Computed values

Calculations on Zr3Au2Al7 (space group R-3m, rhombohedral) with r2SCAN meta-GGA yield a colour CIELAB (L*) of 80, a colour CIELAB (a*) of 1, a colour CIELAB (b*) of 1 and a colour CIELAB (C*) of 1.
Calculations on Hf4ZrZn (space group P4/mmm, tetragonal) with r2SCAN meta-GGA yield a colour CIELAB (L*) of 77, a colour CIELAB (a*) of 0.00, a colour CIELAB (b*) of 3 and a colour CIELAB (C*) of 3.
With r2SCAN meta-GGA, we obtain for Co2AlB2 (space group P4/mbm) a colour CIELAB (L*) of 68, a colour CIELAB (a*) of 6, a colour CIELAB (b*) of 2 and a colour CIELAB (C*) of 6.
Calculations on LiPt2 (space group Fd-3m, cubic) with r2SCAN meta-GGA yield a colour CIELAB (L*) of 89, a colour CIELAB (a*) of -1, a colour CIELAB (b*) of 6 and a colour CIELAB (C*) of 6.